Computed values

DFT (r2SCAN) gives Au3Pb (Fm-3m) a lowest Γ-point phonon frequency excluding acoustic modes (imaginary reported as negative) of 64.51 1/cm. DFT-PBE gives KInBr2 (potassium indium bromide) (P-3m1, No. 164) a lowest Γ-point phonon frequency excluding acoustic modes (imaginary reported as negative) of 28.15 1/cm.